MnCrV4 (P4/mmm), neutral v_V defect (next to 1 Cr, 4 Mn and 9 V), supercell size: 24 atoms by r2SCAN+rVV10 → electronic density of states near the Fermi level (within about 0.4 eV) 1.040 states/eV per atom